First-principles data

According to r²SCAN+rVV10, the (010) surface of AuAlS2 [P2/c] (7.1 Å film) has a surface energy of 0.38 J/m².
According to HSE06, rhombohedral C4HfNb2Ta (11-20) [R3m] (7.9 Å thin film) (remark: doubtful: it includes the strain energy of another functional's geometry) has a surface energy of 3.53 J/m².
At the MACE-MPA-0+D3(BJ) (machine-learned potential) level, orthorhombic AsBiCa2Cd (010) [Cmc21] (8.1 Å thin film) shows a surface energy of 0.97 J/m².
According to r²SCAN, the (100) surface of V2TaNb2C5 [C2/m] (13.3 Å film) has a surface energy of 3.11 J/m².
According to r²SCAN, orthorhombic CdF4Ni (100) [Cmmm] (10.4 Å thin film) has a surface energy of 0.73 J/m².
According to r²SCAN+rVV10, tetragonal barium molybdate (001) (6.3 Å thin film) has a surface energy of 0.54 J/m².
According to HSE06, the (100) surface of Ca3Hf2TaN6 [C2/m] (6.9 Å film) (remark: doubtful: it includes the strain energy of another functional's geometry) has a surface energy of 1.14 J/m².
According to GGA-PBEsol, the (10-11) surface of PdAg3 [P63/mmc] (10.1 Å film) has a surface energy of 1.33 J/m².
At the HSE06 level, the (010) surface of Ca2YAu2AgIn3 [Amm2] (20.3 Å film) (remark: doubtful: it includes the strain energy of another functional's geometry) shows a surface energy of 0.95 J/m².
According to SevenNet-0 (machine-learned potential), rhombohedral Cd2Se3TeZn2 (11-20) [R3m] (6.3 Å thin film) has a surface energy of 0.26 J/m².
According to r²SCAN, the (010) surface of FePt3Ga [C2/c] (14.5 Å film) has a surface energy of 1.95 J/m².
According to r²SCAN+SOC, the (100) surface of Hf2NiZnN [P4/nmm] (6.8 Å film) (remark: doubtful: it includes the strain energy of another functional's geometry) has a surface energy of 1.87 J/m².
According to GGA-PBEsol, the (010) surface of InGa2AsSb2 [Cm] (4.3 Å film) has a surface energy of 0.44 J/m².
According to r²SCAN, monoclinic La3NSeTe (010) [P21/m] (6.3 Å thin film) has a surface energy of 0.85 J/m².
According to optB88-vdW, hexagonal Ga2VZr6 (10-10) [P-62m] (6.5 Å thin film) (remark: doubtful: it includes the strain energy of another functional's geometry) has a surface energy of 1.83 J/m².
At the r²SCAN+rVV10 level, tetragonal CuNiV2 (110) [P4/mmm] (3.5 Å thin film) shows a surface energy of 2.78 J/m².
At the HSEsol level, the (10-11) surface of Rh2NiAl4 [R-3m] (14.1 Å film) (remark: doubtful: it includes the strain energy of another functional's geometry) shows a surface energy of 2.20 J/m².
According to MACE-MPA-0 (machine-learned potential), tetragonal CrN5Ti2Zr2 (110) [I4/mmm] (8.7 Å thin film) has a surface energy of 1.20 J/m².
According to LDA, rhombohedral AuBa3 (11-20) [R-3m] (9.2 Å thin film) has a surface energy of 0.68 J/m².
According to r²SCAN, the (100) surface of Ga4NAs2Sb [I-42m] (13.8 Å film) has a surface energy of 1.05 J/m².
According to r²SCAN+SOC, hexagonal Ga3PdSc2 (10-10) [P63/mmc] (13.7 Å thin film) (remark: doubtful: it includes the strain energy of another functional's geometry) has a surface energy of 1.25 J/m².
According to EAM (force field), monoclinic MoW5 (110) [C2/m] (9.0 Å thin film) has a surface energy of 2.98 J/m².
At the HSE06 level, the (100) surface of Ti3Ag [P4/nmm] (4.3 Å film) (remark: doubtful: it includes the strain energy of another functional's geometry) shows a surface energy of 1.85 J/m².
At the GGA-PBEsol level, the (100) surface plane of orthorhombic LaCoO3 (lanthanum cobalt oxide) [Pnma] (5.3 Å thin film) shows a surface energy of 1.18 J/m².
At the r²SCAN level, tetragonal Fr2I4Sn (100) [I4/mmm] (12.3 Å thin film) shows a surface energy of 0.06 J/m².
According to HSE06, tetragonal GeRhRuTa (100) [I-4m2] (6.0 Å thin film) (remark: doubtful: it includes the strain energy of another functional's geometry) has a surface energy of 2.69 J/m².
At the LDA level, hexagonal IrPd5 (11-20) [P-6m2] (4.1 Å thin film) (remark: doubtful: it includes the strain energy of another functional's geometry) shows a surface energy of 2.48 J/m².
According to LDA, the (11-20) surface of ZrPdAg [P63/mmc] (7.1 Å film) (remark: doubtful: it includes the strain energy of another functional's geometry) has a surface energy of 1.81 J/m².
At the SCC-DFTB (tight binding) level, tetragonal Ag4Si (110) [P-421c] (7.7 Å thin film) (remark: doubtful) shows a surface energy of 0.79 J/m².
At the GGA-PBEsol level, hexagonal AuZn5 (10-10) [P-62m] (4.1 Å thin film) shows a surface energy of 1.12 J/m².
According to GGA-PBEsol, rhombohedral Mo4Ti (0001) [R-3m] (13.6 Å thin film) has a surface energy of 3.12 J/m².
At the r²SCAN level, monoclinic O3SiV (001) [C2/c] (7.4 Å thin film) (remark: not the ground state) shows a surface energy of 1.41 J/m².